Crystal & Symmetry & Theory & Remark & Alloy formation enthalpy from the Immm parent compounds Au$_5$SnAs$_2$ and Pd$_5$SnAs$_2$ [meV per atom] \\
\hline
Pd$_3$Au$_2$SnAs$_2$ & Cm & mBEEF & doubtful: it includes the strain energy of another functional's geometry & 0.959 \\